Simulation summary

Within r2SCAN, tetragonal ScAu4(110) surface [I4/m, No. 87] (Au-terminated, with Au and Sc beneath) is found to have a surface energy σ of 1.30 J/m^2.